[HSE] BaSbAs (space group No. 11), (010) surface plane, 4.3-Å-thick slab: calculated E_g = 0.0 eV
[r2SCAN+rVV10] Hf₃FeCo₂ (space group No. 164), neutral cobalt vacancy (V_{Co}) (site 3 of 3), calculated in a cell of 36 atoms: density of states N(E) averaged over approximately E_F ± 0.4 eV = 0.475 states/eV per atom, spin polarization P close to the Fermi level = 41.07 %, total spin moment per cell = 10.68 μ_B, maximum local spin moment = 1.296 μ_B
[rVV10] VPt₃S₂Se₆ (space group No. 6), atomically thin sheet, 1 layer thick: energy of cleavage = 0.5 J m-2
[BEEF-vdW] famatinite-type Cu₃AsSe₄, sodium substitutional on copper (Na_{Cu}) (site 2 of 2), 1 in every 15 substituted: density of states N(E) averaged over approximately E_F ± 0.4 eV = 0.392 states/eV per atom
[vdW-DF3-opt1] CaLaCuSe2Te (space group Cmcm), Mg substituting for Cu, 1 in 6: substitutional energy = -0.3 eV
[HISS] NaFeSO₄F (space group No. 2), nitrogen substitutional on oxygen (N_{O}) (site 4 of 4), 1 in every 16 substituted: total spin moment per cell = 1 μ_B, maximum local spin moment = 4.139 μ_B
[r2SCAN+rVV10] Ta₂MoFe (space group No. 225) (remark: doubtful): Fermi velocity averaged over the Fermi surface = 3.941 10⁵ m/s
[r²SCAN] Ba₅Sr₅Mg₂ (space group No. 12), scandium substitutional on strontium (Sc_{Sr}) (13-fold site), 1 in every 15 substituted: density of states N(E) averaged over approximately E_F ± 0.4 eV = 1.357 states/eV per atom
[r²SCAN] FePt2 (space group I4/mmm), (001) surface, 22.6 Å film: surface energy γ = 1.6 J m-2
[LDA] YH₂Cl (space group No. 191), (11-20) surface plane, 11.4-Å-thick slab: IP = 4.8 eV
[GGA-PBEsol] SrCoNi₂ (space group No. 166), (11-20) surface plane, 6.0-Å-thick slab: net spin moment = 0.6 μB/atom
[r²SCAN] NaO3 (space group Imm2), (110) surface, 13.4 Å film: calculated E_g = 0.0 eV
[GGA-PBEsol] Nb2PtSi2 (space group C2/m), Au substituting for Pt, 1 in 6: density of states N(E) averaged over approximately E_F ± 0.4 eV = 0.448 states/eV per atom
[r²SCAN] Co₃GaAl₂Zn (space group No. 12) (remark: doubtful): calculated E_g = 0.0 eV
[PET-OMat-S+D3(BJ) (machine-learned potential)] Cs2ZrO3 (space group Cmcm), Ti substituting for Zr, 1 in 6: substitutional energy = 0.6 eV
[LDA+U] Ba₃Ti₂MnO₉ (space group No. 164): maximum local spin moment = 2.966 μ_B
[SOGGA] Au₃Ag₂In₃ (space group No. 193): density of states N(E) averaged over approximately E_F ± 0.4 eV = 0.279 states/eV per atom
[r²SCAN] CsRbOsO₄ (space group #82), K atom occupying a Rb lattice site, site fraction 1/4: substitutional energy = 0.0 eV
[HSE] NpOSe (space group P4/nmm): maximum local spin moment = 3.199 μ_B
[HSE] SrY₃In₄ (space group No. 123), neutral antisite yttrium on the strontium sublattice (Y_{Sr}), 32-atom supercell, elemental reference states (remark: doubtful: it includes the strain energy of another functional's geometry): formation energy = -0.5 eV
[HISS] LuTeH (space group No. 187), (11-20) surface plane, 7.7-Å-thick slab: calculated minimum direct band gap = 2.452 eV
[rev-vdW-DF2] Pd₂AgCuIn (space group No. 160), (11-20) surface plane, 4.3-Å-thick slab: E_vac − E_F = 4.6 eV
[r²SCAN] Pd₃In (space group No. 69): volume = 16 Å^3/atom
[r²SCAN] Hf₂Pt₂AlSb (space group No. 122): orientationally averaged effective hole mass (harmonic average) = 0.527 mₑ